First-principles data

Crystal & Symmetry & Theory & Mean Bader charge (Y) [e] & Mean Bader charge (Ni) [e] & Mean Bader charge (Si) [e] & Mean Bader charge (B) [e] \\
\hline
Y$_2$Ni$_6$SiB & R$\bar{3}$m & r2SCAN & 1.70 & -0.48 & -0.13 & -0.38 \\